[LAK on r²SCAN geometries] amorphous InGaZnO4, O atom (bonded to 2 In, 1 Ga and 1 Zn; 3.42 Å from the defect) at interstitial H (charge +1; as a hydroxyl; nearest metals Ga at 2.3 Å, In at 2.6 Å, Ga at 2.6 Å, Zn at 2.7 Å and Ga at 2.9 Å) (remark: such values missed their lab check; a learned potential made the glass): quadrupole coupling C_Q of ¹⁷O = 1.89 MHz